Simulation summary

Ag2In2TeSe3 (C2, monoclinic) by r2SCAN+rVV10 and r2SCAN → hole polaron effective mass 0.30 m_e
Ca2ZnWN4 (Pmn2_1, orthorhombic) by DFT (r2SCAN) → hole polaron effective mass 10 m_e